## Ba₃O₉W₂ [R3̄c], +1.5% shear strain between [1-100] and [0001]
LDA results
mh* (harmonic average over directions): 3.323 m0
E_strained − E_unstrained: 0.197 meV/atom
shearing stress: 0.317 GPa

## cubic perovskite CsCdBr3 [Pm-3m]
r2SCAN results
remark: doubtful
mh* (harmonic average over directions): 1.310 m0

## cubic SrTiO3 [Pm-3m], +3% uniaxial strain along [111], other dimensions held
PBE results
mh* (harmonic average over directions): 1.216 m0
E_strained − E_unstrained: 9.848 meV/atom
uniaxial tensile stress (negative in compression): 8.742 GPa

## ordered W₀.₅Mo₀.₅S₂ [P6̄m2], +0.5% biaxial strain in the (0001) plane
PBE results
mh* (harmonic average over directions): 0.659 m0

## HfZr2SiO8 [C2/m], -2% uniaxial strain along [100]
PBEsol results
mh* (harmonic average over directions): 2.651 m0
E_strained − E_unstrained: 2.144 meV/atom
uniaxial tensile stress (negative in compression): -2.825 GPa

## CoKO₂ [Cmme], -2% biaxial strain in the (110) plane
PBEsol results
remark: doubtful
mh* (harmonic average over directions): 1.000 m0

## Ba2SnTi3O9 [P4/mmm]
PBEsol results
mh* (harmonic average over directions): 1.194 m0

## Mo₂SSe₂Te [Cm], -1.2% uniaxial strain along [001]
r2SCAN+D3(BJ) results
mh* (harmonic average over directions): 1.107 m0
E_strained − E_unstrained: 1.733 meV/atom
uniaxial tensile stress (negative in compression): -2.113 GPa

## TaNbN2 [Imm2]
PBE results
mh* (harmonic average over directions): 0.164 m0

## S (sulfur) [P3₁21]
PBE+D3(BJ) results
mh* (harmonic average over directions): 0.812 m0
VRH shear modulus G: 9.32 GPa
modulus of elasticity (Hill average): 23.46 GPa
elastic stiffness constant C11: 14.05 GPa
elastic stiffness constant C12: 5.02 GPa
experimental value: S (Fddd): Young's modulus 19.5 GPa; S (orthorhombic, Fddd): shear modulus 5.3 GPa (single crystal, 298 K, isotropic average)

## CdMgO₄Zn₂ [P3m1]
PBE results
mh* (harmonic average over directions): 0.757 m0

## AgAuLi₂O₄Pd₂ [Pmm2], +2% biaxial strain in the (100) plane, other dimensions held
PBE results
remark: doubtful: the gap is so narrow that the bands may be inverted
mh* (harmonic average over directions): 0.530 m0

## ordered Hf₀.₂₅Zr₀.₇₅O₂ [P4̄2m]
PBEsol results
remark: doubtful
mh* (harmonic average over directions): 1.636 m0

## SbPO5 [Cc]
PBE results
remark: doubtful
mh* (harmonic average over directions): 6.082 m0

## defect chalcopyrite cadmium gallium selenide [I4̄], -2% biaxial strain in the (001) plane
rSCAN results
mh* (harmonic average over directions): 0.339 m0

## NbReSe₈W₂ [Pmm2]
rev-vdW-DF2 results
mh* (harmonic average over directions): 0.992 m0